Relaxed structures from a DFT study of interstitial Ga near the interface of amorphous HfO2 on amorphous InGaZn4O7

They can include metastable forms and reference structures, such as a clean host or a free molecule. Learned potentials proposed many of the starting structures, and made any amorphous part.

A periodic cell (Ga23Hf80In22O314Zn88, charge +2, net moment 1 μB), relaxed in HSE06:
527
Lattice="11 11 0 -11 11 0 0 0 26.5684" pbc="T T T"
Ga -0.939 0.973 0.125
O -6.576 8.618 0.058
O 4.417 8.655 0.089
O -0.006 17.969 0.488
O 2.955 6.529 0.634
O -0.036 7.136 0.554
O 3.024 17.433 0.587
In 1.57 2.587 0.858
O -4.205 8.99 0.876
O 6.774 8.99 0.895
O -1.28 9.51 0.876
In 1.456 13.507 0.865
Zn 0.146 10.806 1.048
Zn -3.775 18.109 1.049
O -1.324 20.155 0.99
Zn -3.64 7.122 1.094
O -4.811 5.567 1.286
O -4.87 16.522 1.301
Zn -8.02 8.321 1.366
Zn 2.856 8.406 1.375
O -9.043 9.919 1.414
O 1.882 10.011 1.401
Zn -5.098 12.795 1.403
O 1.365 4.539 1.461
O -5.852 10.98 1.488
O 5.164 11.023 1.474
Zn 5.876 12.846 1.458
O 1.327 15.473 1.478
In -3.004 10.529 1.552
In 8.033 10.482 1.578
O -0.317 1.867 1.74
Zn 4.382 6.013 1.942
Zn 4.419 16.941 1.939
O -0.159 12.595 2.029
Zn 0.216 20.789 1.978
Zn 3.32 11.101 2.14
Zn -1.001 18.34 2.068
Zn -0.83 7.93 2.193
Zn -7.657 11.085 2.189
O 7.749 12.449 2.312
O -3.204 12.451 2.274
Zn 5.498 9.229 2.435
Zn -5.41 9.176 2.466
O -8.475 12.836 2.538
O 2.602 12.878 2.5
O -5.683 14.225 2.559
O 5.308 14.322 2.563
O -2.185 4.197 2.705
Zn -4.153 4.434 2.739
O -2.154 15.124 2.725
Zn -4.152 15.361 2.716
Ga -1.795 2.448 2.764
O -2.581 7.284 2.789
O -6.685 7.802 2.799
O 4.247 7.846 2.798
Ga -1.723 13.365 2.781
O -2.719 18.135 2.844
Zn 1.476 5.236 3.222
Zn 1.454 16.179 3.232
O 7.041 9.954 3.549
O 3.46 5.481 3.636
O -3.938 9.987 3.561
O 3.423 16.477 3.626
O 0.042 17.504 3.639
O 0.1 6.53 3.671
Zn 0.961 12.864 3.737
Zn 0.944 1.929 3.767
In -7.286 14.241 3.775
In 3.698 14.235 3.77
O -0.473 20.341 3.767
O -0.714 9.189 3.925
O -7.018 10.552 4.01
O 3.992 10.57 3.977
In -2.001 5.752 4.149
In -2.059 16.624 4.235
O -0.988 1.905 4.406
O 1.723 3.597 4.439
Zn 7.929 8.521 4.386
Zn -2.779 8.71 4.446
Zn -5.228 11.223 4.402
Zn 5.774 11.245 4.394
Ga 3.705 7.156 4.5
O -1.054 12.884 4.512
O 1.696 14.559 4.453
Ga 3.716 18.142 4.486
O 2.213 8.358 4.614
O -4.013 15.856 4.647
O 2.219 19.339 4.576
O -3.96 4.914 4.652
Zn -0.858 10.948 4.738
Ga 0.413 18.969 4.72
Ga 0.416 7.962 4.792
Zn 10.126 10.967 4.761
O -6.024 13.071 5.049
O 5 13.093 5.033
O -9.707 11.341 5.112
O 1.289 11.324 5.104
Ga -8.269 10.042 5.192
Ga 2.751 10.057 5.173
Zn 6.339 14.39 5.527
Zn -4.669 14.337 5.554
O -2.744 7.219 5.683
O -5.958 7.418 5.698
O 5.085 7.447 5.657
O -2.779 18.175 5.68
Zn 0.993 4.701 5.946
O -1 4.966 5.857
O -1.011 15.941 5.912
Zn 0.994 15.663 5.974
Zn -1.449 3.074 6.103
Zn -4.499 6.166 6.129
O -2.11 10.421 6.115
O 8.908 10.448 6.113
Zn -1.45 14.025 6.149
Zn -4.548 17.116 6.159
O 2.276 6.049 6.421
O -4.993 10.858 6.382
O 6.024 10.874 6.363
O 2.244 17.041 6.433
O 0.001 18.96 6.494
O 0.047 7.938 6.579
Ga 1.191 1.351 6.684
Ga 1.188 12.345 6.672
O 7.775 13.428 6.704
Zn -5.657 8.998 6.788
Zn 5.348 9.015 6.789
Zn -6.341 12.293 6.792
Zn 4.667 12.31 6.775
O -3.252 13.416 6.755
O 0.428 2.983 6.919
O -7.682 9.558 6.888
O 3.355 9.597 6.876
Ga 7.685 11.529 6.947
O -5.68 15.511 6.933
O 5.327 15.524 6.918
Ga -3.326 11.504 6.959
O 0.431 13.972 6.953
In -1.563 6.581 7.335
In -1.566 17.591 7.348
Zn -0.829 9.568 7.375
O -8.154 12.155 7.447
O 2.851 12.172 7.431
Zn -0.82 20.576 7.368
Zn 3.652 5.262 7.536
Zn 3.666 16.288 7.521
Zn 1.906 18.573 7.629
O 0.121 0.288 7.73
Zn 1.895 7.562 7.652
O 0.122 11.279 7.725
O -3.394 5.544 7.994
O -3.404 16.544 7.997
O -4.666 8.347 8.377
O 6.331 8.35 8.375
Ga -8.345 10.443 8.485
Ga 2.672 10.457 8.473
O -5.757 13.017 8.517
O 5.253 13.026 8.502
In -4.445 14.669 8.468
In 6.549 14.687 8.457
Zn 0.629 3.889 8.732
O -0.333 5.578 8.73
O 7.701 11.266 8.75
O -0.331 16.588 8.738
O -1.612 19.389 8.74
O -1.61 8.39 8.76
O 1.474 9.073 8.835
O -3.302 11.256 8.762
Zn 0.639 14.898 8.75
O 1.437 20.064 8.814
O 2.591 4.125 8.948
O 3.494 6.883 8.909
O 2.598 15.137 8.948
O 3.495 17.892 8.903
Zn -7.685 13.338 9.234
Zn 3.32 13.348 9.221
Ga 0.245 0.915 9.465
Zn -6.369 8.352 9.5
Zn 4.623 8.354 9.497
Ga 0.25 11.919 9.456
In -4.264 6.47 9.636
O -6.816 10.244 9.612
O 4.196 10.253 9.607
Zn -5.263 11.532 9.637
Zn 5.741 11.545 9.63
In -4.274 17.462 9.644
O -0.31 2.585 9.825
In -3.294 9.344 9.815
In 7.699 9.348 9.803
O 2.047 11.755 9.84
O -0.312 13.586 9.824
O -8.961 11.743 9.852
O -5.645 15.888 10.056
O 5.361 15.898 10.052
In -0.055 8.946 10.3
In -0.067 19.937 10.302
O -0.88 10.869 10.391
O 10.111 10.861 10.387
Zn -2.738 12.354 10.438
Zn 8.262 12.362 10.431
O -3.631 14.121 10.418
O 7.37 14.128 10.408
In 3.307 5.495 10.485
Ga -0.725 5.929 10.467
In 3.312 16.503 10.481
Ga -0.728 16.926 10.475
O -2.57 6.121 10.885
O -4.933 7.996 10.883
O 6.056 7.991 10.88
O -2.575 17.116 10.887
O 4.085 13.081 11.043
O 0.529 7.127 11.057
O -4.09 10.982 11.101
O 6.914 10.983 11.092
O -6.923 13.074 11.054
O 0.519 18.127 11.073
Zn -5.426 14.332 11.386
Zn 5.578 14.341 11.381
O -2.061 8.864 11.494
In -7.675 10.976 11.548
In 3.328 10.98 11.539
O -2.071 19.858 11.482
Zn -2.571 4.272 11.64
Zn -2.573 15.268 11.647
O -0.574 4.561 11.713
O -0.575 15.558 11.718
Zn -0.228 2.632 11.786
Zn -0.231 13.628 11.782
O -9.408 9.801 11.935
O 1.595 9.802 11.929
O 2.298 4.592 12.098
O 3.711 6.899 12.101
O 2.304 15.602 12.098
O 3.714 17.911 12.091
Zn 2.056 7.953 12.167
Zn -1.584 10.619 12.244
Zn 9.408 10.615 12.239
Zn 2.056 18.954 12.173
O -1.916 12.602 12.297
O 9.085 12.601 12.29
Zn -8.243 13.667 12.422
Zn 2.761 13.672 12.408
Zn -2.702 7.39 12.555
Ga -5.837 7.955 12.595
Ga 5.159 7.951 12.597
O -6.291 9.743 12.597
O 4.709 9.741 12.587
Zn -2.704 18.388 12.555
Zn -4.63 10.786 12.948
Zn 6.368 10.786 12.94
O 1.024 1.837 12.992
O 1.03 12.836 12.976
Zn 0.555 5.45 13.081
Zn 0.563 16.449 13.08
O -5.854 15.01 13.176
O 5.15 15.013 13.176
O -4.459 7.032 13.435
O 6.541 7.026 13.433
O -7.279 11.948 13.466
O 3.729 11.947 13.456
O -2.814 4.103 13.565
Zn 3.492 5.123 13.62
O -2.818 15.103 13.571
Zn 3.491 16.115 13.633
Zn -9.962 10.87 13.702
Zn 1.042 10.869 13.691
O 1.384 7.127 13.776
O -4.457 12.62 13.782
O 6.545 12.618 13.779
O 1.39 18.125 13.783
O -1.448 6.662 13.885
O -0.798 9.981 13.881
Ga -2.729 13.273 13.864
Ga 8.272 13.274 13.856
O -1.451 17.665 13.889
O -0.8 20.977 13.874
Zn -4.504 5.086 13.984
Zn -4.51 16.083 13.99
Zn -0.26 8.129 14.329
O -3.831 9.594 14.288
O 7.167 9.593 14.282
Zn -0.255 19.127 14.331
O 2.964 3.208 14.428
O 2.964 14.204 14.413
O -0.063 4.272 14.648
Zn -6.931 10.27 14.618
Zn 4.074 10.27 14.61
O -0.067 15.271 14.641
O -6.486 8.214 14.733
O 4.515 8.211 14.721
Hf -6.186 13.24 14.683
Hf 4.814 13.237 14.679
O -8.823 9.738 14.903
O 2.183 9.735 14.889
Hf 1.144 2.7 14.997
Hf 1.141 13.696 14.983
O -1.699 12.532 15.188
O 9.3 12.528 15.181
Hf -1.713 5.267 15.354
O 3.108 5.769 15.432
Hf 2.571 7.723 15.412
Hf -2.259 10.335 15.376
Hf 8.739 10.333 15.371
Hf -1.717 16.261 15.35
O 3.109 16.766 15.446
Hf 2.573 18.721 15.423
Hf -4.488 7.848 15.529
Hf 6.507 7.847 15.526
O -3.724 5.898 15.618
O -10.025 11.874 15.625
O 0.971 11.866 15.602
O -3.727 16.9 15.623
O -6.231 11.699 16.026
O 4.775 11.693 16.02
O -5.873 14.782 16.033
O 5.116 14.775 16.038
O -2.526 8.351 16.111
O -2.531 19.353 16.11
O -2.791 3.772 16.245
O 0.642 7.957 16.154
O -2.8 14.77 16.245
O 0.643 18.95 16.161
O -3.468 11.472 16.547
O -0.756 10.006 16.624
O 7.541 11.464 16.554
O -0.751 21.004 16.613
O 1.835 3.32 16.83
O 1.835 14.313 16.808
Hf -9.696 10.284 16.873
Hf 1.305 10.279 16.857
O -5.602 6.573 17.015
O 5.38 6.566 17.013
O -5.125 9.11 17.01
O 5.868 9.099 17.006
Hf 3.394 4.636 17.098
O -1.174 6.032 17.14
Hf 3.398 15.621 17.109
O -1.181 17.031 17.139
O -8.106 8.766 17.198
O 2.896 8.769 17.183
Hf -2.267 13.07 17.224
Hf 8.743 13.069 17.215
Hf -4.394 4.719 17.371
Hf -4.404 15.717 17.371
Hf -0.915 19.046 17.447
Hf -0.908 8.045 17.454
Hf -5.153 11.074 17.664
Hf 5.851 11.059 17.66
O -0.746 3.509 18.077
O -9.062 11.689 18.11
O 1.95 11.69 18.076
O -0.743 14.503 18.054
Hf -6.519 7.935 18.175
Hf 4.461 7.925 18.178
O -0.849 1.032 18.304
O 2.969 6.212 18.298
O -0.842 12.034 18.293
O 7.249 13.845 18.322
O -3.748 13.873 18.337
O 2.993 17.213 18.308
Hf 0.912 2.305 18.524
Hf 0.919 13.294 18.503
O -6.121 15.253 18.487
O 4.897 15.254 18.494
O 0.327 9.394 18.639
O 0.302 20.405 18.65
O -3.312 5.813 18.753
O -3.314 16.83 18.761
O -2.245 8.671 18.914
O -2.249 19.661 18.913
O -6.281 9.888 18.961
O 4.734 9.871 18.97
O -3.498 11.293 19.004
O 7.495 11.261 19.013
Hf -1.445 5.096 19.191
O -5.91 12.492 19.213
O 5.105 12.472 19.219
O 2.338 14.778 19.203
Hf -1.435 16.078 19.177
O 2.311 3.786 19.252
O 0.337 17.864 19.342
O 0.318 6.858 19.357
Hf -1.629 10.606 19.56
Hf 9.365 10.598 19.569
O -5.351 7.439 19.818
O 5.638 7.399 19.806
Hf 1.877 16.668 20.05
Hf 1.867 5.681 20.071
Hf -6.812 14.223 20.077
Hf 4.195 14.208 20.071
Hf -3.33 18.617 20.232
Hf -3.325 7.681 20.278
Hf -3.791 12.978 20.309
Hf 7.204 12.965 20.285
O -2.371 3.633 20.38
Hf 1.077 8.764 20.354
O -2.345 14.628 20.387
Hf 1.055 19.735 20.351
O 0.617 1.995 20.537
O 0.648 12.98 20.512
O 2.785 7.588 20.568
O -8.602 10.258 20.636
O 2.413 10.301 20.583
Hf -6.65 10.969 20.555
Hf 4.373 10.953 20.565
O 2.769 18.561 20.608
O -0.037 15.652 20.707
O -0.067 4.665 20.757
O -2.01 12.117 20.839
O 8.979 12.116 20.842
O -1.992 6.409 20.921
O -1.975 17.383 20.898
O -0.108 10.333 21.047
O 3.626 5.064 21.136
O -5.098 14.414 21.096
O 5.905 14.384 21.112
O -0.124 21.333 21.069
O -7.691 12.648 21.172
O 3.354 12.65 21.198
O 3.585 15.97 21.168
O -2.636 9.518 21.286
O 8.367 9.482 21.298
O -4.843 11.514 21.419
O 6.186 11.491 21.436
Hf -1.013 2.73 21.569
Hf -6.294 7.398 21.643
Hf 4.697 7.363 21.624
Hf -0.97 13.718 21.552
Hf -9.441 11.694 21.826
Hf 1.598 11.708 21.843
O -6.268 9.444 21.883
O 4.766 9.407 21.874
O 6.742 7.887 22.117
O -4.27 7.978 22.141
O -0.037 7.997 22.073
O -0.026 18.967 22.054
O 1.438 5.974 22.292
O 1.427 16.927 22.279
Hf -0.733 5.896 22.426
Hf -0.749 16.869 22.421
O -5.252 5.888 22.613
Hf 6.687 9.95 22.621
O 5.647 5.85 22.692
Hf -4.383 10.031 22.688
O -3.148 13.508 22.663
O 7.888 13.54 22.685
Hf -1.106 9.881 22.84
O -0.158 12.141 22.934
Hf -4.413 15.065 22.939
Hf 6.548 15.095 22.935
Hf -1.07 20.832 22.883
O -0.137 1.246 22.975
O 1.907 3.392 22.998
O 1.665 9.744 23.026
O 1.73 14.244 22.954
Hf 3.155 4.831 23.126
O -9.544 9.75 23.099
Hf 2.962 15.653 23.091
O -0.655 3.918 23.228
O -0.705 14.935 23.183
O 3.556 7.254 23.334
O 3.59 18.351 23.338
O -2.69 5.493 23.402
O -2.743 16.498 23.375
Hf 1.559 18.682 23.447
Hf 1.533 7.731 23.458
O 8.306 10.894 23.521
O -2.714 10.883 23.557
O -6.316 14.482 23.631
O 4.641 14.494 23.631
O -2.147 8.285 23.791
O -8.669 12.01 23.786
O 2.335 12.026 23.817
O -2.146 19.264 23.793
Hf -3.851 7.088 24.077
Hf -3.888 18.061 24.093
O -5.272 11.585 24.221
O 5.742 11.668 24.262
Hf 0.703 2.611 24.379
O -0.019 17.714 24.428
O -0.015 6.726 24.488
O -4.92 8.89 24.478
O 6.109 8.915 24.453
Hf 7.641 12.497 24.55
Hf 0.541 13.446 24.481
Hf -3.241 12.508 24.636
O -0.196 9.675 24.736
Hf -6.922 12.875 24.805
O 2.49 16.708 24.776
Zn -1.843 4.186 24.884
O 2.497 5.682 24.873
Hf 4.043 12.929 24.879
O 7.232 14.589 24.937
Zn -1.849 15.126 24.878
O -0.327 20.767 24.892
Hf 1.854 10.443 25.022
O -3.789 14.596 24.95
Hf -9.209 10.435 25.05
O -1.451 13.082 25.088
O -5.368 6.117 25.214
O -1.524 2.014 25.31
O 5.606 6.149 25.271
O 2.167 8.421 25.274
O 2.122 19.417 25.274
Hf -7.043 7.165 25.406
Hf 3.914 7.191 25.458
O 2.461 2.922 25.607
Hf -1.137 8.112 25.643
O 2.397 13.97 25.622
Hf -1.132 19.041 25.634
O 0.008 4.103 25.73
O -7.355 11.026 25.73
O 3.691 11.053 25.734
O -0.013 15.082 25.723
O -2.783 6.987 25.897
O -2.803 17.963 25.91
O 0.806 1 26.025
Hf -5.431 10.2 26.024
Hf 5.592 10.209 26.028
O 0.825 11.908 26.057
Zn -5.095 15.388 26.229
Zn 5.961 15.419 26.24
O -3.714 11.398 26.3
O 7.355 11.354 26.273
O -5.864 13.578 26.335
Hf 1.178 16.549 26.35
Hf 1.102 5.676 26.381
O 5.149 13.628 26.367
